Calculated properties

| Compound | Case | Functional | Remark | ¹⁷O quadrupole coupling C_Q (eQV_zz/h) [MHz] | Asymmetry parameter η of the electric field gradient tensor |
|---|---|---|---|---|---|
| amorphous In-Ga-O with In:Ga = 1:2 | O atom (bonded to 2 In and 1 Ga; 2.42 Å from the defect) at interstitial H (charge -1; as a hydroxyl; nearest metals Ga at 2.4 Å, Ga at 2.6 Å, In at 2.7 Å, Ga at 2.9 Å and In at 2.9 Å) | r2SCAN meta-GGA | such values missed their lab check; a learned potential made the glass; metals trap two of the electrons, and in HSE06 such forms are almost never as stable as charge +1; includes a lasting rearrangement of the glass | 3.93 | 0.23 |